Q: What does r2SCAN+rVV10 give for 1T'-WS2 (P21/m, monoclinic)?
A: The ΔEf is -0.73 eV atom⁻¹.
Experimentally, WS2 (hexagonal, P63/mmc) has a formation enthalpy of -259.4 kJ/mol, or -0.8962 eV/atom (298 K).

Task: estimate the DFT-r2SCAN result for the lanthanum beryllium boride La7Be3B39 (R3, rhombohedral).
Answer: ΔEf -0.55 eV atom⁻¹